Compound	Symmetry	Functional	E_ads(O) from r2SCAN [eV]
(10-10) ZnTi3N2 surface	P6_3/mmc, No. 194	r²SCAN	-2.58
(110) Nb5V2 surface	I4/mmm, No. 139	r²SCAN	-2.64